When KSmGeSe₄ (P2₁) is calculated with r2SCAN+rVV10 and r2SCAN, the longitudinal piezoelectric e constant maximised over direction is 0.29 C/m2, the maximum longitudinal piezoelectric strain coefficient is 4.9 pC/N, the max. shear d coefficient is 8.1 pC/N, the absolute value of the hydrostatic piezoelectric charge coefficient is 2.3 pC/N, the largest longitudinal piezoelectric voltage constant is 48.2 mV m/N and the largest squared thickness coupling factor is 1.3 %.